First-principles data

* SnGaCl5 (Immm): SevenNet-l3i5 (machine-learned potential) enthalpy of formation -1.0 eV atom⁻¹
* wolframite-type MgWO₄, -0.5% uniaxial strain parallel to [010]: PBEsol strain energy Es 0.201 meV/atom, σ_uniaxial (tensile > 0) -0.827 GPa
* trigonal ordered ZnS₀.₂₅Se₀.₇₅ (P3m1): PBEsol second-order elastic constant C33 130.2 GPa, second-order elastic constant C44 24.19 GPa, Poisson's ratio (Voigt–Reuss–Hill average) 0.312, polycrystalline longitudinal sound velocity 4.575 km s⁻¹, isotropic aggregate VS 2.392 km s⁻¹, θD from elastic constants 286.0 K
* SeO3 (P-421c), at 6 GPa: r2SCAN+D3(BJ) CBM effective mass 0.53 m0
* trigonal ZrNb₂SiC₄ (P3m1): HSE06 calculated band-gap energy 0.0 eV
* triclinic C₆H₁₄Fe₂N₄O₄Se₂ (P-1): HSE06+D3 calculated band-gap energy 2.4 eV
* tetragonal SrMg₂Hg₂ (I4/mmm), (100)-plane biaxial strain: +1.6%: HISS volume per atom 27 Å³ per atom
* trigonal MnSe (P-3m1), (0001)-plane biaxial strain: +1%: rev-vdW-DF2 calculated band-gap energy 0.4 eV [experiment: unstrained MnSe (NaCl type, Fm-3m): band gap 2.5 eV]